Calculated properties

With LDA, we obtain for silver(II) fluoride [Immm] a DOS near EF (about ±0.4 eV) of 0.842 states/eV per atom. With TM, we obtain for Heusler VRu2Si (remark: not the ground state) a DOS near EF (about ±0.4 eV) of 0.700 states/eV per atom, a spin polarization near the Fermi level of 72.16 % and a largest atomic spin magnetic moment of 0.929 Bohr magnetons.